orthorhombic tungsten hemicarbide | DFT-r2SCAN | occupied W d-band center -3.98 eV
cubic RhZrAs in F4̄3m | derived from the RPA on a second structure type (on r2SCAN's orbitals) | absolute RPA energy difference relative to the ZrBeSi-type structure 201 meV atom⁻¹
triclinic FeMn₂₃O₃₂ in P1̄ | r2SCAN+U | crystallographic density D_x 4.81 g/cm^3 | energy above the lowest-energy combination of other phases 3 meV atom⁻¹
tetragonal Zn₂CdMgTe₄ in I4̄2m | a photovoltaic cell's simulation (drift-diffusion, with HSE06's gap and AMSET on r2SCAN's bands) | PV cell efficiency (lamp illumination) 22.8 % | fill factor under lamp illumination 81 % | I_sc per watt of incident lamp light 281 mA/W | PV cell open circuit voltage under lamp irradiation 1.01 V
InO(OH) in Pmn21 | the Wannier-Mott model (on r2SCAN's masses and permittivity) | E_b (Wannier-Mott) 0.199 eV | exciton Bohr radius (Wannier-Mott model) 9.4 angstrom
marcasite ferrous disulfide in Pnnm | DFT-r2SCAN | total magnetic moment per atom 0.00 μB/atom
hexagonal BaNaAs in P6̄2m | diffusion Monte Carlo on cohesion (with LDA's fixed nodes) | E_coh (DMC) 3.05 eV atom⁻¹
NbBO4 in I41/amd | AFQMC on cohesion (against r2SCAN) | cohesive energy correction ΔE_coh from AFQMC 0.01 eV atom⁻¹
Ba2P7I in P21/m | DFT-r2SCAN | shear elastic modulus 17 GPa | Young's modulus of elasticity 42 GPa
(111̄)-oriented triclinic magnesium molybdate surface in P1̄ | DFT-r2SCAN | γ_surf 0.71 J m-2
rock-salt barium monoselenide in Fm3̄m | r2SCAN+rVV10 | incompressibility 41 GPa; vs lab value: bulk modulus 41.5 GPa
rhombohedral InScSe₂ in R3̄m | the RPA on a reaction (on r2SCAN's orbitals) | ΔE (RPA) for Se(s) loss 1.21 eV per Se atom
Fe2Co2Al in R-3m | r2SCAN+rVV10 | total magnetic moment per atom 1.69 μB/atom
M-type hexaferrite BaM | r2SCAN+U | crystallographic density D_x 5.26 g/cm^3 | energy above the lowest-energy combination of other phases 0 meV atom⁻¹; vs lab value: density 5.28 g/cm³ (magnetoplumbite, M, 298 K, X-ray)
hexagonal SnGaV₄C₂ in P6̄m2 | DFT-r2SCAN (remark: the magnetic order is undecided) | maximum on-site magnetic moment 0.27 μ_B | saturation magnetic polarisation J_s 0.00 T | modulus of the electron spin polarization P(E_F) 0.00 % | FM stabilisation energy against the most favourable competing order -1 meV per magnetic atom
cubic Be₄PdMg in F4̄3m | DFT-r2SCAN | atomic volume 10.3 Å³/atom